First-principles data

Task: estimate the r2SCAN result for Zn₅Zr (Cmmm, no. 65).
Answer: ρλ along the worst axis 14.2 ×10⁻¹⁶ Ω m²

Task: estimate the r2SCAN+rVV10 result for Ni2SbTe (P-3m1).
Answer: ρλ along the worst axis 33.6 ×10⁻¹⁶ Ω m²

Q: What does r2SCAN give for La5RuAg2 (Pbam)?
A: The ρλ along the worst axis is 33.4 ×10⁻¹⁶ Ω m².

Task: estimate the r2SCAN result for Ga₃Pt₇ (C2/m, no. 12).
Answer: ρλ along the worst axis 33.3 ×10⁻¹⁶ Ω m²